1. monoclinic ordered Sn0.5Si0.5O2 [C2], biaxially strained by -1.5% in the (100) plane: HSE06@PBE calculated band gap 4.19 eV
2. tetragonal Li2HgI4 [I-4]: PBE0@PBE calculated band gap 3.77 eV